When orthorhombic Al4CoCuTi4 (space group Amm2) is calculated with AM05, the DOS near E_F (about ±0.4 eV) is 0.820 states/eV per atom. We ran BLYP on orthorhombic AuCa2P2Pd (space group Amm2) (remark: doubtful) and found that its DOS near E_F (about ±0.4 eV) is 0.284 states/eV per atom.